DFT results

Compound; System; Theory; DOS within ~0.2 eV of EF [states/eV per atom]
HfPtNiIn; thin (110)-oriented layer, thickness ≈ 9 Å, Cd substituted for the outermost In; r2SCAN; 0.507